Calculated properties

crystal	system	theory	remark	result
Al(C<sub>2</sub>H<sub>5</sub>)F<sub>2</sub> adsorbed on the (100) facet of NiAl with Al as the terminating layer	-	rev-vdW-DF2	-	change in zero-point energy upon adsorption 0.01 eV; net Bader charge of the adsorbate -1.04 e; ΔΦ upon adsorption (1 adsorbate per 1.0 nm²) 0.04 eV; maximum harmonic vibrational wavenumber of the adsorbate 2997 cm⁻¹
Co(Me-amd)2 adsorbed on Co/Si-terminated CoSi2(110)	Me-amd: N,N'-dimethylacetamidinate	rev-vdW-DF2	-	change in zero-point energy upon adsorption 0.1 eV; net Bader charge of the adsorbate -1.20 e; ΔΦ upon adsorption (1 adsorbate per 1.62 nm²) -1.45 eV; maximum harmonic vibrational wavenumber of the adsorbate 3038 cm⁻¹
Al(N(CH3)2)2(dmap) adsorbed on Al-terminated Ni2Al3(10-11)	dmap: 1-dimethylamino-2-propoxide	rev-vdW-DF2	-	change in zero-point energy upon adsorption 0.05 eV; ΔΦ upon adsorption (1 adsorbate per 1.93 nm²) -0.75 eV; maximum harmonic vibrational wavenumber of the adsorbate 3039 cm⁻¹
Al(CH<sub>3</sub>)<sub>2</sub>Cl adsorbate on the Al/Ru-terminated RuAl(110) facet	-	rev-vdW-DF2	some starts fell apart, so it may be short-lived	change in zero-point energy upon adsorption 0.03 eV; net Bader charge of the adsorbate 0.10 e; ΔΦ upon adsorption (1 adsorbate per 1.01 nm²) -0.15 eV; maximum harmonic vibrational wavenumber of the adsorbate 3048 cm⁻¹
AlCl2F at Al-terminated ZrAl3(110) (D0₂₃ phase)	-	rev-vdW-DF2	-	change in zero-point energy upon adsorption 0.01 eV; net Bader charge of the adsorbate -1.28 e; ΔΦ upon adsorption (1 adsorbate per 1.47 nm²) 0.33 eV; maximum harmonic vibrational wavenumber of the adsorbate 473 cm⁻¹